[r2SCAN+SOC] (110) La3RhSe2 surface (space group I4/mmm, tetragonal), 12.1 Å film: WF = 2.65 eV
[GGA-PBEsol] Ti3Al3Si2C4 (space group P-3m1, trigonal), neutral Al_Ti center (6-fold site), 48-atom cell, from the pure elements: E_f = 2.42 eV
[PET-OMat-S (machine-learned potential)] Au (space group Fm-3m), Mo substituting for Au, 1 in 27: ΔE_sub = 1.42 eV
[DFT-LDA] (110) InAlAsSb surface (space group Pmn21, orthorhombic), 15.0 Å film (remark: doubtful: it includes the strain energy of another functional's geometry): surface energy = 0.61 J/m^2
[HSEsol] Pd5Au4Ag2 (space group P-1) (remark: doubtful): electronic DOS in a window of about ±0.4 eV centered on the Fermi energy = 0.289 states/eV per atom
[HSE03] (100) VO2 surface (space group I4/m, tetragonal), 15.0 Å film: largest atomic spin magnetic moment = 1.081 Bohr magnetons
[GGA-PBEsol] Mg3Cd4ZnO8 (space group Pmm2), neutral O vacancy (next to 1 Cd and 5 Mg), 32-atom cell, from the pure elements: E_f = 4.68 eV
[AM05] ZrMoSi (space group Pnma, orthorhombic): electronic DOS in a window of about ±0.4 eV centered on the Fermi energy = 0.482 states/eV per atom
[SCAN+rVV10] Ga3AlSeTe5 (space group Cm, monoclinic), Bi_Te center (site 2 of 5), 1 in 15 (remark: doubtful): total spin moment per cell = 0.205 Bohr magnetons, largest atomic spin magnetic moment = 0.034 Bohr magnetons
[r²SCAN] (111) Cu3Au-type Mn3Sb surface, 6.5 Å film: electronic DOS in a window of about ±0.2 eV centered on the Fermi energy = 0.857 states/eV per atom, spin polarization around the Fermi energy = -46.68 %, largest atomic spin magnetic moment = 3.826 Bohr magnetons
[HSE] W3Pt (space group Pm-3n, cubic): electronic DOS in a window of about ±0.4 eV centered on the Fermi energy = 0.692 states/eV per atom
[r²SCAN] BaMgAgGa (space group R3m, rhombohedral), neutral V_Ag center, 32-atom cell, from the pure elements: E_f = 0.64 eV